Calculated properties

ordered W₀.₇₅Mo₂.₂₅Ge (space group Pm) by r²SCAN => formation energy -0.08 eV per atom
BSe (space group R-3m) by r²SCAN+rVV10 shifted to the HSE06 gap => refractive index at 589 nm (across c) 2.87, refractive index at 589 nm (along c) 2.36